Computed values

[DFT (PBEsol)] LiV₂Co₂Pd₇ in No. 123 (remark: the magnetic order is undecided): total magnetic moment per atom = 0.0 μ_B/atom
[DFT (r2SCAN)] Au₂NbSbO₆ (110) in No. 12: ionization energy = 5.8 eV
[AFQMC on cohesion (with the RPA's size correction)] θ-Al₂O₃: AFQMC cohesive energy = 6.42 eV per atom, relative correlation contribution to the cohesive energy = 29 % [experiment: Al2O3 (phase not stated): cohesive energy = 3060 kJ/mol, or 6.343 eV per atom (enthalpy of atomization)]
[DFT (r2SCAN)] Sr₂N₂Se in No. 141: ρ = 4.38 g/cm3, decomposition energy (negative if stable) = 36 meV per atom, atomization energy per atom = 4.45 eV per atom
[DFT (r2SCAN)] Ba₃MgTe₄ in No. 62: volume per atom = 41 Å³ per atom
[r2SCAN+rVV10] HfTa₂O₇ in No. 62: volume per atom = 12 Å³ per atom
[DFT (PBEsol)] Nb₃Mn in No. 223 (remark: the magnetic order is undecided): maximum atomic magnetic moment μ_max = 1.01 Bohr magnetons, μ_0M = 0.00 T, unsigned degree of spin polarisation at E_F = 0.00 %, magnetic energy difference ΔE = E_other − E_FM (lowest-energy other order) = -3 meV per magnetic atom
[r2SCAN+rVV10] Ti₃S₄F in No. 165: ρ = 3.56 g/cm3, decomposition energy (negative if stable) = 63 meV per atom, atomization energy per atom = 5.43 eV per atom, electronic DOS g(E_F) = 0.52 per eV per atom
[r2SCAN+U] MnAlO3 in P-1: volume per atom = 9 Å³ per atom
[r2SCAN+U] MnF₃ in No. 19: modulus of rigidity = 24 GPa, E = 54 GPa
[DFT (r2SCAN)] Ti24W32C39 in R-3m: E_form = -0.6 eV per atom
[DFT (r2SCAN)] Sr₂AgF₇ in No. 2, no spin: volume per atom = 14 Å³ per atom
[DFT (r2SCAN)] Cd₂BeO₃ in No. 36: calculated VBM–CBM gap = 1.2 eV
[LAK] MgZn₂P₂ in No. 164: ρ = 4.07 g/cm3
[r2SCANh] MgNi₂H₃ in No. 64: E_form = -0.2 eV per atom
[DFT (r2SCAN)] Mg₃NF₃ in No. 221: ρ = 3.21 g/cm3, decomposition energy (negative if stable) = -15 meV per atom, atomization energy per atom = 4.61 eV per atom [experiment: density = 3.18 g/cm³ (cubic, X-ray density, powder X-ray diffraction)]
[r2SCAN+U] LiFe₂(PO₄)₃ in No. 148: E_form = -2.1 eV per atom
[r2SCAN+rVV10] SbTe₃ in No. 229, no spin: E_form = 0.0 eV per atom
[hybrid DFT (HSE06)] BeMnAlBO₆ in No. 14: K_HSE06 = 241 GPa, modulus of rigidity from HSE06 = 165 GPa, E (HSE06) = 403 GPa, specific stiffness (E/ρ) = 96.3 GPa cm³/g
[r2SCAN+rVV10] Ni₁₂OsTa₇Te₁₂ in No. 10: ρ = 9.81 g/cm3, decomposition energy (negative if stable) = 28 meV per atom, atomization energy per atom = 5.24 eV per atom, electronic DOS g(E_F) = 0.48 per eV per atom
[r2SCAN+U] Cu2FeF6 in P21212: volume per atom = 12 Å³ per atom
[DFT (r2SCAN)] YNbO₃ in No. 2: total magnetic moment per atom = 0.0 μ_B/atom
[r2SCAN+rVV10] MgC₂ in No. 136: modulus of rigidity = 29 GPa, E = 79 GPa
[r2SCAN+rVV10] MnTa₉Nb₂S₆ in No. 28: E_form = -0.7 eV per atom
[DFT (r2SCAN)] Cu₂Ge₂O₅ in No. 166: ρ = 5.08 g/cm3, decomposition energy (negative if stable) = 373 meV per atom, atomization energy per atom = 4.32 eV per atom, electronic DOS g(E_F) = 0.23 per eV per atom
[DFT (r2SCAN)] Ca₂LaGaS₅ in No. 11: ρ = 3.44 g/cm3, decomposition energy (negative if stable) = 108 meV per atom, atomization energy per atom = 4.79 eV per atom
[r2SCAN+rVV10] La₃MoAs₅ in No. 55: ρ = 6.63 g/cm3, decomposition energy (negative if stable) = 43 meV per atom, atomization energy per atom = 5.06 eV per atom, electronic DOS g(E_F) = 0.15 per eV per atom
[r2SCAN+U] ZnCrF₄ in No. 14 (remark: the magnetic order is undecided): maximum atomic magnetic moment μ_max = 3.10 Bohr magnetons, μ_0M = 0.64 T, magnetic energy difference ΔE = E_other − E_FM (lowest-energy other order) = 0.0 meV per magnetic atom
[DFT (r2SCAN)] Ni₂CuC₂ in No. 166: E_form = 0.3 eV per atom
[r2SCAN+rVV10] NiV₆Te₆ in No. 189: volume per atom = 21 Å³ per atom
[r2SCAN+rVV10] Ti₃Te₂ in No. 139: maximum atomic magnetic moment μ_max = 0.94 Bohr magnetons, μ_0M = 0.00 T, unsigned degree of spin polarisation at E_F = 0.00 %, magnetic energy difference ΔE = E_other − E_FM (lowest-energy other order) = -46 meV per magnetic atom
[r2SCAN+DMFT at 600 K] Ni₂O₃ in No. 206, double counting: following, bands: r2scan, kelvin: 600: fractional character of one magnetic ion type at the poorer band-gap edge from DMFT = 0.00 %